First-principles data

Task: estimate the DFT-PBEsol result for NbW3 (Immm, #71).
Answer: mean atomic volume 16.1 A^3/atom

Q: What does DFT (LDA) give for ZnIn (P63/mmc)?
A: The mean atomic volume is 19.9 A^3/atom.

Task: estimate the DFT-HSE06 result for ScZr3 (P4/mmm).
Answer: calculated bandgap 0.00 eV

Task: estimate the r²SCAN+rVV10 result for CrTiAs2 (P-3m1, #164).
Answer: density of states within about 0.4 eV of the Fermi energy 0.536 states/eV per atom and largest local magnetic moment (spin contribution) 2.990 μ_B

Task: estimate the DFT-PBEsol result for PdZn2 (P4/mmm).
Answer: bulk modulus B 107 GPa

Q: What does r²SCAN+D3(BJ)-ATM+SOC give for In3Te4 (R-3m, #166)?
A: The density of states within about 0.2 eV of the Fermi energy is 0.202 states/eV per atom.

Task: estimate the DFT-PBEsol result for Tl2HSI (P4mm).
Answer: harmonic average of the effective mass of holes over crystal directions 0.323 mₑ

Q: What does PET-OMat-S (machine-learned potential) give for Y4FeRuNi2 (I4/mmm, #139) (biaxially strained by -2.25% in the (110) plane)?
A: The frequency of the lowest Γ-point optical mode (negative values denote imaginary frequencies) is 81.21 cm-1.

Task: estimate the PET-MAD-S 1.6 (machine-learned potential) result for calcium magnesium oxide (Pmmn, #59) (biaxially strained by +1.6% in the (001) plane).
Answer: mean atomic volume 11.9 A^3/atom

Q: What does PET-OMat-S (machine-learned potential) give for La2NiPtZn (Cm, #8)?
A: The maximum zone-centre vibrational frequency of the computational cell is 160.8 cm-1 and the mixing enthalpy with respect to Immm La2Ni2Zn and Immm La2Pt2Zn is -7.488 meV per atom.

Q: What does MS-PBEl give for V2CGe (P63/mmc)?
A: The density of states within about 0.2 eV of the Fermi energy is 0.590 states/eV per atom.

Q: What does DFT-PBEsol give for YNiGa2 (R-3m, #166)?
A: The Debye temperature from elastic wave velocities is 355.5 K.